DFT results

## Ta2O5 glass, reaction Ta-O + H2S → Ta-SH + H-O of one molecule with one Ta-O bond, at one 2.01 Å bond picked for a low transition state, with the attacked Ta bonded to 5 O, and the leaving O to 3 Ta at angles of 100° and 141° to the bond, with the molecule beside it, before it reacts
r2SCAN+rVV10 results
remark: a learned potential made the glass
interatomic distance from the attacked Ta center to the leaving-group O: 2.05 angstrom
Ta···S separation of the attacked centre and the guest molecule's S: 2.69 angstrom
distance of the transferred hydrogen atom from the molecule's sulfur atom: 1.35 angstrom
distance between the leaving O and the transferred H: 2.49 angstrom